compound, space group, case, theory, remark, result
Cu3 Nb4, Cmmm, -, rVV10, -, N(E) within ~0.4 eV of EF 0.903 states/eV per atom
La3 O12 Ti4, Amm2, "neutral H at an interstitial site, 38-site supercell", PBEsol, -, N(E) within ~0.4 eV of EF 0.292 states/eV per atom
SrAg2GaSn, I4mm, "neutral Sr vacancy, 25-atom cell", HSE06, -, N(E) within ~0.4 eV of EF 0.394 states/eV per atom
BaSrAl4, F-43m, "K substituting for Sr, 1 in 4", HSE06, -, N(E) within ~0.4 eV of EF 0.451 states/eV per atom
Sr2Au6Ge3, P31m, "In substituting for Au (3-fold site), 1 in 18", HSE12s, -, N(E) within ~0.4 eV of EF 0.339 states/eV per atom
Ir2 La5 O12, C2/m, "Mn at the Ir position, 1 out of 4", PBEsol, -, N(E) within ~0.4 eV of EF 0.252 states/eV per atom; degree of spin polarisation around EF 16.21 %; net magnetic moment of the simulation cell (spin only) 1.426 μB; highest spin moment of any atom 2.453 μB
beta-Cr2N, P-31m, "Ti substituting for Cr, 1 in 18", HSE06, -, N(E) within ~0.4 eV of EF 0.638 states/eV per atom
TaW2CrN4, P1, "neutral W vacancy (site 2 of 2), 32-atom cell", AM05, -, N(E) within ~0.4 eV of EF 0.345 states/eV per atom; degree of spin polarisation around EF -1.25 %; net magnetic moment of the simulation cell (spin only) 0.932 μB; highest spin moment of any atom 2.360 μB
C2 S1 Si1 Ti4, P-6m2, "B at the C position, 1 out of 8", OFR2, -, N(E) within ~0.4 eV of EF 0.363 states/eV per atom
Hf5Ir3, P63/mcm, "Au substituting for Ir, 8.33% Au", PBEsol, -, N(E) within ~0.4 eV of EF 0.851 states/eV per atom
C8 Si5 Ta3, Pm, "Al at the Si position (site 4 of 5), 1 out of 10", r2SCAN-L, -, N(E) within ~0.4 eV of EF 0.363 states/eV per atom
Ga1 Pt1 Rh6, C2/m, "neutral Ga-on-Rh antisite defect (next to 2 Ga, 2 Pt and 8 Rh), 32-site supercell", vdW-DF3-opt2, -, N(E) within ~0.4 eV of EF 1.160 states/eV per atom
Al1 Li1 Ni1 Sc1, Imm2, -, HSE06, -, N(E) within ~0.4 eV of EF 0.586 states/eV per atom
La4 Pd1 Rh1, P4/mcc, -, r²SCAN, -, N(E) within ~0.4 eV of EF 1.083 states/eV per atom
CaPd6In6, C2/m, "neutral Pd vacancy (site 2 of 2), 26-atom cell", WC, -, N(E) within ~0.4 eV of EF 0.481 states/eV per atom
isoferroplatinum (FePt₃), -, "Rh at the Fe position, 1 out of 8", TM, not the ground state, N(E) within ~0.4 eV of EF 1.027 states/eV per atom; degree of spin polarisation around EF -27.50 %; net magnetic moment of the simulation cell (spin only) 30.04 μB; highest spin moment of any atom 3.339 μB
Co7 Ni1, Fm-3m, "Ir at the Co position (next to 12 Co), 1.79% Ir doping", PBEsol, -, N(E) within ~0.4 eV of EF 1.143 states/eV per atom; degree of spin polarisation around EF -58.42 %; net magnetic moment of the simulation cell (spin only) 93.43 μB; highest spin moment of any atom 1.659 μB
Cr3GeC, Cmcm, -, r²SCAN, -, N(E) within ~0.4 eV of EF 0.586 states/eV per atom; degree of spin polarisation around EF 12.86 %; highest spin moment of any atom 1.649 μB
Al5 Mn1, P2₁/m, "neutral Al monovacancy (site 4 of 4), 36-site supercell", r²SCAN, -, N(E) within ~0.4 eV of EF 0.400 states/eV per atom; degree of spin polarisation around EF -20.27 %; net magnetic moment of the simulation cell (spin only) 13.32 μB; highest spin moment of any atom 2.796 μB
Ir1 Mo1 V14, P4/mmm, "neutral Ir-on-vanadium antisite defect (site 2 of 5), 32-site supercell", r²SCAN, -, N(E) within ~0.4 eV of EF 1.134 states/eV per atom
Cr1 W1, Pm-3m, -, HSE06, -, N(E) within ~0.4 eV of EF 0.312 states/eV per atom
Co1 Ni1 Pt1 Si3, R3m, "neutral Pt-on-Ni antisite defect, 24-site supercell", mBEEF, -, N(E) within ~0.4 eV of EF 0.456 states/eV per atom
IrAl6Si2, P31m, "neutral Ir-on-Al antisite (4-fold site), 27-atom cell", LAK, -, N(E) within ~0.4 eV of EF 0.280 states/eV per atom
NiAs-type AlP, -, "Te at the P position, 1 out of 18", PBEsol, -, N(E) within ~0.4 eV of EF 0.111 states/eV per atom
MgAu5As, P4/mmm, "neutral Mg vacancy, 28-atom cell", PBEsol, -, N(E) within ~0.4 eV of EF 0.374 states/eV per atom
Co2 Hf1 Si2, I4/mmm, "As at the Co position, 1 out of 10", HISS, -, N(E) within ~0.4 eV of EF 0.296 states/eV per atom
CaMg5Sc4, P4/mmm, -, OFR2, -, N(E) within ~0.4 eV of EF 1.009 states/eV per atom
Bi5 Ca8 S1, I-4, "neutral Bi monovacancy (site 1 of 2), 28-site supercell", TM, "doubtful: the average over energy may be far from the value at the Fermi level itself, and can even change the other way", N(E) within ~0.4 eV of EF 0.117 states/eV per atom
Al4 Ni1 Rh1, P4/mmm, -, PBEsol, -, N(E) within ~0.4 eV of EF 0.458 states/eV per atom; VRH shear modulus G 46.14 GPa; Young's modulus E in the Hill approximation 123.4 GPa; enthalpy of mixing ΔH_mix from the Fm-3m end members RhAl₂ and NiAl₂ 5.915 meV/atom; Poisson's ratio (Voigt–Reuss–Hill average) 0.337; polycrystalline longitudinal sound velocity 6.277 km/s
Fe6 Ni5 Pt1, Cmmm, "neutral Fe monovacancy (next to 4 Fe, 6 Ni and 2 Pt), 36-site supercell", r²SCAN, -, N(E) within ~0.4 eV of EF 0.627 states/eV per atom; degree of spin polarisation around EF -55.64 %; net magnetic moment of the simulation cell (spin only) 61.08 μB; highest spin moment of any atom 3.143 μB
Hf2 Se3, P-31c, "neutral native Hf interstitial, 40-site supercell", vdW-DF2, -, N(E) within ~0.4 eV of EF 0.610 states/eV per atom
Ag5 Cu3, R-3m, "Pd at the Ag position (site 2 of 3), 1 out of 20", PBEsol, -, N(E) within ~0.4 eV of EF 0.277 states/eV per atom